DFT results

| crystal | symmetry | method | result |
|---|---|---|---|
| AlPaGeO6 | P-31c | r2SCAN | average Al Bader charge 2.59 e; average Pa Bader charge 3.10 e; average Ge Bader charge 2.56 e; average O Bader charge -1.38 e |
| CaYInBr6 | #163 | r2SCAN | r2SCAN-calculated gap in the absence of spin-orbit effects 3.19 eV |
| Sr4MnP4 | P42/nmc | r2SCAN+rVV10 | NN Mn–P separation 2.31 Å; NN Sr–P separation 3.11 Å |
| LuSeF | Pnma | r2SCAN + SOC | hole-band spin splitting 0.00 meV; valence-band linear Rashba/Dresselhaus spin-splitting coefficient 0.00 eV Å; spin-orbit-induced spin splitting in the conduction band 0.00 meV; conduction-band spin-splitting coefficient α 0.00 eV Å |
| LaAgAuAl2 | I-4m2 | r2SCAN | L* 77; colour parameter a* 1; yellowness (b*) 2; colour coordinate C* (CIELAB) 2 |
| Na2BaNp2O7 | #139 | HSE06 | calculated band-gap energy 2.47 eV |
| Cs2SiIBr5 | #107 | r2SCAN+rVV10 shifted to the HSE06 gap | calculated offset of the absorption onset above the band gap 0.53 eV; energy at which direct absorption first reaches 10 per micrometre 4.02 eV; direct absorption coefficient at 589 nm 0.14 per μm; η_max of an ideal 0.5 μm thick solar cell (direct transitions only) 10.9 % |
| Na4OsH6 | #167 | r2SCAN shifted to the HSE06 gap + SOC | refractive index extrapolated to infinite wavelength 1.88; ε_∞ 3.53; RI at 589 nm 1.95; Δn (long-wavelength limit) 0.018; refractive-index anisotropy at 589 nm 0.022; Abbe number 17 |
| K2Ni3Te4 | #69 | HSE06 | calculated band-gap energy 0.92 eV |
| Hf2Rh9Sn | #123 | r2SCAN | abs. cross section per particle volume (small sphere in water, 400–700 nm) 12 μm²/μm³; abs. cross section per particle volume (small sphere in water, 700–1350 nm) 3.1 μm²/μm³ |
| Mg8PtCu2 | C2/m | r2SCAN | NN Mg–Cu separation 2.66 Å; NN Mg–Pt separation 2.69 Å |
| Hf2Ni3CuGa2 | #156 | r2SCAN | NN Ni–Ga separation 2.41 Å; NN Cu–Ga separation 2.49 Å; NN Hf–Ni separation 2.61 Å |
| La2Pt4Al3 | #64 | r2SCAN | average Bader volume per La atom 19.9 Å3; average Bader volume per Pt atom 27.4 Å3; average Bader volume per Al atom 7.5 Å3 |
| Sr3PtIn3Ge2 | P-62m | r2SCAN | Pt 5d PDOS per atom integrated over occupied states 9.1; mean energy of the filled platinum 5d states measured from the Fermi level -2.84 eV; In 5s PDOS per atom integrated over occupied states 1.3; mean energy of the filled indium 5s states measured from the Fermi level -5.48 eV; In 5p PDOS per atom integrated over occupied states 2.3; mean energy of the filled indium 5p states measured from the Fermi level -2.66 eV |
| ordered LaMg0.5Zn1.5Pt2 | #115 | r2SCAN | cell volume per atom 19.6 Å3/atom |
| NaTl2YCl6 | R-3 | r2SCAN+rVV10 | cell volume per atom 28.1 Å3/atom |